Simulation summary

Q: What does DFT (PBEsol) give for tetragonal PtIr2Fe (I-4m2)?
A: The lattice parameter a is 3.802 Å, the cell length c is 7.580 Å, the mass per unit volume is 19.26 g/cm3, the nearest-neighbor distance averaged over all atoms is 2.684 Å and the minimum nearest-neighbour distance is 2.684 Å.